When Zr4Pd4Li3Ag (space group No. 44) is calculated with r²SCAN+SOC (remark: doubtful: it includes the strain energy of another functional's geometry), the mixing enthalpy with respect to I4mm ZrPdAg and I4mm ZrPdLi is -11.82 meV per atom.